DFT results

gas-phase reaction BH3 + H2S → BH2(SH) + H2 by ωB97M(2)//PBE0-D3(BJ) (remark: not checked against measurements; the barrier from the reactants' complex may be much higher) → activation enthalpy at 298 K (one step, from separated reactants) 18.9 kJ/mol
gas-phase reaction Al(C2H5)2(EtCp) → Al(cyclo[C(CH2CH2)CHCHCHCH])(C2H5) + C2H6 by PBE0-D3(BJ) (remark: the same calculation in ωB97M-V missed its lab check on main-group barriers) → activation enthalpy at 298 K (one step) 188.7 kJ/mol, activation entropy at 298 K and 1 bar (one step) -14 J/(mol K)
gas-phase addition reaction of WO2Cl2 with HI giving WO(OH)Cl2I by PBE0-D3(BJ)//ωB97X-D3(BJ) (remark: not checked against measurements; part of the path wasn't followed, so the barrier may be higher) → activation enthalpy at 298 K (from separated reactants, singlet path) 30.8 kJ/mol
gas-phase conversion of SiH3N(CH3)2 to SiH3OCH3 via protonolysis by CH3OH with release of HN(CH3)2 by r2SCAN-D4//ωB97X-D3(BJ) (remark: the same calculation in ωB97M-V missed its lab check on activation energies) → activation enthalpy at 298 K (from separated reactants, singlet path) 38.7 kJ/mol
gas-phase reaction Al(OtBu)3 + NH3 → Al(NH2)(OtBu)2 + tBuOH by PBE0-D3(BJ) (remark: not checked against measurements; the saddle lies below the separated products; the reactants first form a complex; the barrier from the reactants' complex may be much higher) → activation enthalpy at 298 K (one step, from separated reactants) -44.4 kJ/mol, activation entropy at 298 K and 1 bar (one step, from separated reactants) -153 J/(mol K)
gas-phase reaction MoO2(iPr-amd)2 + H2 → MoO2H(iPr-amd) + HiPr-amd, iPr-amd: N,N'-diisopropylacetamidinato by ωB97M-V//PBE0-D3(BJ) (remark: not checked against measurements) → activation enthalpy at 298 K (one step, from separated reactants) 145.7 kJ/mol, Gibbs energy of activation at 298 K and 1 bar (one step, from separated reactants) 186 kJ/mol, Gibbs energy of activation at 500 K and 1 bar (one step, from separated reactants) 213 kJ/mol, Gibbs energy of activation at 700 K and 1 bar (one step, from separated reactants) 240 kJ/mol
the gas-phase ligand exchange SiF4 + Al(C2H5)3 → SiF3CH2CH3 + Al(C2H5)2F by PW6B95-D3(BJ)//ωB97X-D3(BJ) (remark: not checked against measurements) → activation enthalpy at 298 K (from separated reactants, singlet path) 19.2 kJ/mol
gas-phase reaction SiMeCl3 + NH3 → SiMeCl2(NH2) + HCl by PBE0-D3(BJ) (remark: not checked against measurements; the barrier from the reactants' complex may be much higher) → activation enthalpy at 298 K (one step, from separated reactants) 48.9 kJ/mol, activation entropy at 298 K and 1 bar (one step, from separated reactants) -143 J/(mol K)
gas-phase reaction HfCl3(NEt2) → HfCl3(NHEt) + C2H4 by ωB97M(2)//PBE0-D3(BJ) (remark: not checked against measurements) → activation enthalpy at 298 K (one step) 327.4 kJ/mol
the gas-phase reaction S(NEt2)2 → S(NHEt)(NEt2) + C2H4 by ωB97M-V//PBE0-D3(BJ) (remark: not checked against measurements) → activation enthalpy at 298 K (one step) 282.3 kJ/mol, Gibbs energy of activation at 298 K and 1 bar (one step) 284 kJ/mol, Gibbs energy of activation at 500 K and 1 bar (one step) 284 kJ/mol, Gibbs energy of activation at 700 K and 1 bar (one step) 283 kJ/mol
the gas-phase reaction SiCl3(CH2CH2CH3) + cyclo[OSiH2OSiH2OSiH2] → SiCl2(CH2CH2CH3)(OSiH2OSiH2OSiH2Cl), second reactant: a molecular model of a siloxane ring of three Si; surface modeled: silica by r2SCAN-D4//ωB97X-D3(BJ) (remark: not checked against measurements; part of the path wasn't followed, so the barrier may be higher) → activation enthalpy at 298 K (from separated reactants, singlet path) 116.6 kJ/mol
gas-phase reaction Si(OCH3)3(CH2CH2CH3) + SiH3OH → Si(OCH3)2(OSiH3)(CH2CH2CH3) + CH3OH, second reactant: a molecular model of a lone silanol, in its smallest model; surface modeled: silica by ωB97M-V//ωB97X-D3(BJ) (remark: not checked against measurements) → activation enthalpy at 298 K (from separated reactants, singlet path) 71.4 kJ/mol